Calculated properties

Au2Ca [Imma] by r2SCAN with spin–orbit coupling + Boltzmann transport (remark: the same calculation in r2SCAN missed its lab check) → ρa(673 K), phonon-limited 23.3 μΩ-cm, phonon-limited electrical resistivity along b at 673 K 43.0 μΩ-cm, electron-phonon resistivity at 673 K along [001] 29.7 μΩ-cm, directionally averaged electron-phonon resistivity at 673 K 30.0 μΩ-cm